compound & case & theory & surface energy [J/m²] \\
\hline
NiAs-type NiBi & (11-20)-oriented surface, 8.2 Å thick film & SevenNet-l3i5 (machine-learned potential) & 0.71 \\